DFT results

* NdAu2Al2 [P4/nmm]: r2SCAN formation energy per atom -0.82 eV per atom
* GaGe2Si4As [I-42m], temperature: 300: Boltzmann equation in r2SCAN r²SCAN-calculated mean κ_ph at 300 K 89.0 W/(m·K), lattice thermal conductivity along the least conductive direction at 300 K (BTE, r2SCAN) 80.39 W/(m·K), max/min LTC anisotropy at 300 K (DFT-r2SCAN + BTE) 1.16, mean fractional phonon linewidth at T = 300 K from r²SCAN Boltzmann transport calculations 0.20 %, fraction of the phonon thermal conductivity carried by interband tunneling at 300 K (r2SCAN BTE) 0.28 %
* D022 TaAl3: r2SCAN volumetric mass density 6.95 g/cm³, decomposition energy (negative if stable) -119 meV per atom, atomisation energy per atom 5.05 eV per atom, D(E_F) 0.16 per eV per atom; vs experiment: density 7.02 g/cm³ (298 K), cohesive energy 4.79 eV per atom (DO22, derived from heat of formation)
* Y2Bi3Te [P4/nmm]: r2SCAN+rVV10 volumetric mass density 8.66 g/cm³, decomposition energy (negative if stable) 71 meV per atom, atomisation energy per atom 4.05 eV per atom, D(E_F) 0.37 per eV per atom